Computed values

Calculations on the (110) surface of NbVCo2 [P4/mmm] (5.9 Å film) with PBEsol yield a surface energy of 2.55 J/m².
Calculations on the (11-20) face of MgZnGa [P-6m2] (8.7 Å film) with HSEsol (remark: doubtful: it includes the strain energy of another functional's geometry) yield a surface energy of 0.95 J/m².
Calculations on the (100) face of TbAgTe2 [P-421m] (13.9 Å film) with PET-OMat-S (machine-learned potential) (remark: not the ground state) yield a surface energy of 0.35 J/m².
With PBEsol, we obtain for the (100) surface of V4Al3 [I4/mmm] (7.8 Å film) a surface energy of 2.52 J/m².
With PET-MAD-S 1.6 (machine-learned potential), we obtain for the (100) face of TiPt5 [Cmmm] (9.7 Å film) a surface energy of 2.38 J/m².
Calculations on the (110) face of NbRh2Al3 [P4/mmm] (4.2 Å film) with HSE06 (remark: doubtful: it includes the strain energy of another functional's geometry) yield a surface energy of 1.96 J/m².
Calculations on the (010) surface of Mg3HfTi2N6 [C2/m] (9.2 Å film) with HSE06 yield a surface energy of 2.47 J/m².
With HSE06, we obtain for the (010) face of Mo2C [Pnnm] (5.2 Å film) (remark: doubtful: it includes the strain energy of another functional's geometry) a surface energy of 3.28 J/m².